First-principles data

[RPBE] Y2CoGa8(001) slab (P4/mmm): DFT-RPBE adsorption energy Ead of molecularly adsorbed N2 = -0.21 eV
[r²SCAN] CuZn3InS5 (C222_1): net magnetization = 0.00 μ_B/atom
[r²SCAN+rVV10] GdMg2Ir (Cmcm): calculated band gap = 0.00 eV
[r²SCAN+rVV10] zirconium nitride (ZrN) (P-6m2), no spin: D_calc = 7.13 g/cm³, E_coh = 7.00 eV per atom, density of states at the Fermi level = 0.883 per eV per atom [experiment: ZrN (Fm-3m): cohesive energy 335 kcal/mol, or 7.26 eV per atom; ZrN (fcc, Fm-3m): density 7.32 g/cm³]
[r²SCAN] SrRh2Ga3 (P6/mmm): K0 = 109 GPa
[r²SCAN] ThCo2Ni3 (Cmmm): net magnetization = 0.57 μ_B/atom
[r²SCAN] ZnPt3O6 (Cmmm): K0 = 221 GPa
[r²SCAN] scandium disilicate (Sc2Si2O7) (P2_1/c), (102) surface: surface formation energy = 1.13 J/m2